DFT results

Formula  Space group  Case  Functional  Remark  Result
FeTaNbO6  Cm  spins parallel  PBEsol  -  V/N 12.1 Å3/atom
ordered Rb<sub>0.8</sub>Na<sub>0.2</sub>I  Immm  -  TPSSh  -  calculated minimum direct band gap 4.767 eV
O<sub>7</sub>Si<sub>2</sub>Ti<sub>2</sub>  C2/m  uniaxially strained by +2.25% along [010], zero transverse strain  LDA  -  net spin moment 0.15 Bohr magnetons per atom
AuNiPd<sub>4</sub>Sn<sub>4</sub>  Pm  -  MACE-MPA-0 (machine-learned potential)  -  ΔH<sub>f</sub> -0.37 eV per atom
Fe<sub>2</sub>InTi  P4/mmm  -  rVV10  without LO-TO splitting  highest optical phonon frequency at Γ 286 cm-1
SiH8  I-4m2  at 0.5 GPa  GLLB-SC  doubtful  harmonic mean of the directional hole effective masses 3.195 m_0
Ir<sub>6</sub>MoTa  P-6m2  -  MACE-MPA-0 (machine-learned potential)  -  Voigt–Reuss–Hill shear modulus 186.9 GPa; E<sub>Hill</sub> 480.2 GPa; elastic stiffness constant C<sub>11</sub> 660.9 GPa; elastic stiffness constant C<sub>12</sub> 249.9 GPa; elastic stiffness constant C<sub>13</sub> 228.6 GPa; elastic stiffness constant C<sub>33</sub> 611.9 GPa
As<sub>4</sub>BiIn<sub>8</sub>N<sub>3</sub>  P3m1  -  PBEsol  -  V/N 23.9 Å3/atom
BCl<sub>5</sub>GeH<sub>3</sub>PPb  P2<sub>1</sub>/m  at 1 gigapascals  r²SCAN-L  -  calculated minimum direct band gap 1.067 eV
CdGeNSr<sub>2</sub>  P2<sub>1</sub>/m  -3% (001) biaxial strain, out-of-plane dimension fixed  r2SCAN  -  calculated bandgap energy 0.00 eV
H<sub>5</sub>K<sub>2</sub>Sc  P4/mmm  keeping the K<sub>2</sub>AlH<sub>5</sub> lattice  LDA  -  Voigt–Reuss–Hill shear modulus 16.90 GPa; E<sub>Hill</sub> 44.10 GPa; elastic stiffness constant C<sub>11</sub> 57.06 GPa; elastic stiffness constant C<sub>12</sub> 12.44 GPa; elastic stiffness constant C<sub>13</sub> 25.19 GPa
cobalt digermanide  P4<sub>2</sub>/mnm  ε<sub>biax</sub> = +1% in the (001) plane  LDA  -  density of electronic states g(E) within roughly 0.2 eV on either side of the Fermi level 0.520 states/eV per atom
BaBi<sub>2</sub>O<sub>6</sub>Sr  Cm  -  PBEsol  -  calculated minimum direct band gap 0.982 eV
MgO<sub>4</sub>Ti<sub>2</sub>  Fd-3m  uniaxially strained by -2.4% along [111]  PBEsol  -  density of electronic states g(E) within roughly 0.4 eV on either side of the Fermi level 0.571 states/eV per atom; E<sub>strained</sub> − E<sub>unstrained</sub> 3.625 meV atom⁻¹; tension-positive uniaxial stress -4.333 GPa
Ge<sub>3</sub>Ir<sub>2</sub>  C2/c  keeping the Co<sub>2</sub>Ge<sub>3</sub> lattice  LAK  -  density of electronic states g(E) within roughly 0.2 eV on either side of the Fermi level 0.195 states/eV per atom
AsAuSn  C2  -  PET-OMat-S (machine-learned potential)  -  ΔH<sub>f</sub> -0.09 eV per atom